Computed values

SrCa5SeTe5 in Cm was studied in revPBE0 (remark: doubtful: it includes the strain energy of another functional's geometry), where its ΔE_mix vs. C2/m Sr6SeTe5 and C2/m Ca6SeTe5 equals 4.909 meV per atom.

Within revPBE0, Sr5CaSeTe5 in Cm (remark: doubtful: it includes the strain energy of another functional's geometry) is found to have a ΔE_mix vs. C2/m Sr6SeTe5 and C2/m Ca6SeTe5 of 5.956 meV per atom.